Calculated properties

[r²SCAN] TbMn₂ [Cmcm, #63]: C11 = 119 GPa, C12 = 29.4 GPa, C13 = 15.8 GPa, C22 = 98.8 GPa, C23 = 27.1 GPa, C33 = 121 GPa
[r²SCAN] EuRuO₄ [Pbcn, #60]: maximum spin moment within an atomic sphere = 6.06 μ_B, energy of the lowest competing magnetic order relative to the lowest altermagnetic order = -19 meV per magnetic atom
[r²SCAN] Y6AsP3Se2 [C2/m]: density of states at the Fermi energy = 0.28 per eV per atom
[r²SCAN] Na₂Li(NH₂)₃ [P4₂/m, #84]: basal-plane hole effective mass = 16 mₑ, effective hole mass along the crystallographic c axis = 4.7 mₑ
[r²SCAN+rVV10] K2Cu2HgCl6 [C2/m]: average QTAIM charge of K = 0.88 e, average QTAIM charge of Cu = 0.61 e, average QTAIM charge of Hg = 0.90 e, average QTAIM charge of Cl = -0.65 e
[r²SCAN] Li₂P₂S₆ [C2/m, #12]: energy separation between the two highest valence bands = 0.19 eV
[r²SCAN+rVV10] NaSbSe2 [C2/c], 121Sb Mössbauer spectrum: antimony isomer shift referenced to InSb = -5.29 mm/s, quadrupolar coupling constant at the Sb nucleus = 7.64 mm/s, main component Vzz of the EFG tensor at Sb = -17.4 ×10²¹ V/m², EFG asymmetry parameter η at the Sb site = 0.85
[r²SCAN] La₂Ni₃PdGa₂ [P3m1, #156]: main component Vzz of the EFG tensor at Pd = 10.3 ×10²¹ V/m², EFG asymmetry parameter η at the Pd site = 0.00, Pd NQCC (absolute value) = 164 MHz, highest-frequency Pd NQR line = 49.2 MHz
[r²SCAN] Li₈ThSe₆ [R3̄, #148]: n-type DOS effective mass = 4.3 mₑ, conduction-band effective DOS at 300 K = 2.2e+20 cm⁻³, energy difference between the first and second conduction bands = 0.04 eV, effective mass of holes = 2.2 mₑ, hole density-of-states effective mass = 5.6 mₑ, effective valence band density of states (300 K) = 3.3e+20 cm⁻³
[r²SCAN+rVV10] AcNpN₂I [P2₁/m, #11]: Np spin moment magnitude (with SOC) = 2.38 μ_B, N spin moment magnitude (with SOC) = 0.12 μ_B
[r²SCAN+rVV10] Cs2TcBr5F [I4mm]: mn* parallel to the (001) plane = 15 mₑ
[r²SCAN] Ba₈HfTi₇O₂₄ [I4mm, #107]: average Bader volume of Ba = 20.7 Å^3, average Bader volume of Hf = 9.7 Å^3, average Bader volume of Ti = 7.1 Å^3, average Bader volume of O = 12.5 Å^3
[r²SCAN] CaPdCuZn [R3m, #160]: energy width ΔE of the hyperbolic window = 0.00 eV, mean imaginary dielectric constant ε₂ due to interband transitions at wavelengths of 800 to 2500 nm = 15
[r²SCAN+rVV10 shifted to the HSE06 gap] Na₂Li₂TiSe₄ [I4̄2m, #121]: static index of refraction (electronic only) = 2.05, electronic part of the relative permittivity (εel) = 4.21, n at 589 nm = 2.18, double refraction at long wavelengths = 0.040, double refraction for 589 nm light = 0.053, Abbe number = 9.9
[r²SCAN] Y₂Pt₄ZnSn₃ [P4̄m2, #115]: ε″ (interband, 0.5 eV) = 85, ε″ (interband, 0.75 eV) = 39, ε″ (interband, 1 eV) = 30, ε″ (interband, 1.25 eV) = 21, ε″ (interband, 1.5 eV) = 17, ε″ (interband, 2 eV) = 10
[r²SCAN+U] Sr₃Ca₅Mn₈O₂₄ [P4/mmm, #123]: energy separation to the next valence band of the same spin = 0.00 eV
[r²SCAN] K₂HgNp₃O₁₂ [C2/m, #12]: potassium 3p occupation number per atom = 6.0, barycentre of the filled part of the K 3p band referenced to the valence band edge Ev = -12.41 eV, mercury 5d occupation number per atom = 9.7, barycentre of the filled part of the Hg 5d band referenced to the valence band edge Ev = -5.77 eV, neptunium 6d occupation number per atom = 1.7, barycentre of the filled part of the Np 6d band referenced to the valence band edge Ev = -3.83 eV
[r²SCAN] Li₅MnH₈ [Cmmm, #65]: energy separation to the next valence band of the same spin = 1.12 eV
[r²SCAN] La₃Pt₈Ag [R3m, #160]: silver 4d occupation number per atom = 9.8, barycentre of the filled part of the Ag 4d band referenced to the Fermi energy = -4.44 eV
[r²SCAN+U] Cs₃CrO₄ [C2, #5]: θCW = 2.1 K
[r²SCAN+U] RbIn₂PuBr₆ [R3, #146]: saturation magnetic polarisation Js = 0.14 T
[r²SCAN] TaRh6Zn5 [Cmmm]: D(EF) with spin-orbit interaction = 0.36 per eV per atom, atomisation energy per atom including spin-orbit effects = 4.45 eV per atom
[r²SCAN] Sr₂TiPt₄Sn₃ [P4̄m2, #115]: average volume per atom = 22.6 A^3/atom
[r²SCAN+rVV10] Rb2Nd2US6 [C2/m]: me* along a = 2.1 mₑ, b-axis electron effective mass = 3.0 mₑ